First-principles data

Compound	System	Theory	Remark	Integrated spin magnetization in the atom's Voronoi volume [electrons]
Si	substitutional gold dopant next to carbon at an interstitial site (Au(Si)–C(i)), charge 0, spin 3/2, about Cs symmetry, nucleus: Si with 1 C at 1.83 Å, 3 Si at 2.32 to 2.50 Å and 1 Au at 2.48 Å, 1.83 Å from the atom with the most spin	PBEsol on HSE06 geometries	a state with opposed spins is lower; the ground state is unsure; not a gapped ground state in this method	0.137